First-principles data

| formula | case | functional | remark | result |
|---|---|---|---|---|
| a free-standing (001) film of 6 cation layers cut from polar orthorhombic (Pca21) Hf0.5Zr0.5O2 | polar axis c, Hf and Zr in alternate planes, with 1 HCl taken up on each face per 26 Å² cell, faces named by its polarization as cut | r2SCAN+rVV10 | not checked against measurements; the film left that phase as it relaxed, and what it became depends on the search | percentage change from bulk in the separation of cation layers 1 and 2 (labelled from the positively polarised face) 3.1 %; percentage change from bulk in the separation of cation layers 2 and 3 (labelled from the positively polarised face) 3.0 %; percentage change from bulk in the separation of cation layers 3 and 4 (labelled from the positively polarised face) 2.4 %; percentage change from bulk in the separation of cation layers 4 and 5 (labelled from the positively polarised face) 2.7 %; percentage change from bulk in the separation of cation layers 5 and 6 (labelled from the positively polarised face) 0.6 % |
| a free-standing (112) film of 8 cation layers cut from tetragonal (P42/nmc) HfO2 | indexed on a 3.6 × 3.6 × 5.2 Å cell, with 2 H2O taken up on each face per 36 Å² cell | r2SCAN+rVV10 | not checked against measurements; it may have no barrier to the lower form; only metastable | percentage change from bulk in the separation of cation layers 1 and 2 (labelled from the surface inwards, mean of upper and lower faces) -5.8 %; percentage change from bulk in the separation of cation layers 2 and 3 (labelled from the surface inwards, mean of upper and lower faces) 4.2 %; percentage change from bulk in the separation of cation layers 3 and 4 (labelled from the surface inwards, mean of upper and lower faces) -0.6 %; percentage change from bulk in the separation of cation layers 4 and 5 (labelled from the surface inwards, mean of upper and lower faces) 0.8 % |